crystalline Mo3Ti on amorphous ZrO2 by r2SCAN (remark: a learned potential made the glass; this method failed its lab check) → gate electrode EWF 3.935 eV
I-42d AgAlTe₂(110) covered by P-4m2 CdZnTe₂(100) [zincblende (110)], coincidence cell 4 by r²SCAN+rVV10 with HSE06 band edges (remark: this method missed its lab check) → valence band step from AgAlTe₂ to CdZnTe₂ 0.12 eV, conduction band step from AgAlTe₂ to CdZnTe₂ -0.32 eV
Pn-3m Ag₂O(100) covered by R-3m BaNiF₆(11-20) by r²SCAN+rVV10 with HSE06 band edges → valence band step from Ag₂O to BaNiF₆ -3.09 eV, conduction band step from Ag₂O to BaNiF₆ -0.14 eV
crystalline Tc on amorphous Al2O3 with 4.5 O/nm² between them by r2SCAN (remark: a learned potential made the glass) → Φm,vac (separated metal slab) 5.445 eV, rigid work of separation 2.127 J/m^2
Cmcm AgCuS(010) on P4/nmm PrOBr(001) by r²SCAN+rVV10 → ideal work of separation 0.44 J/m^2, minimum distance across the interface d_min 3.22 Å, interface dipole (ID) -0.36 eV
P213 PtAl(100) on F-43m BN(110) by r²SCAN+rVV10 with HSE06 band edges (remark: this method failed a lab check: a barrier's change between two metals on one substrate) → Schottky barrier to the conduction band 3.25 eV, Schottky barrier to the valence band 2.54 eV
P-31m Ta₂N(11-2-1) on P-6m2 InSe(0001) by r²SCAN+rVV10 → minimum distance across the interface d_min 2.54 Å, interface dipole (ID) -0.95 eV
NiAl(110)/TaN(110) (rock salt type) interface by r²SCAN+rVV10 → interfacial distance 2.12 Å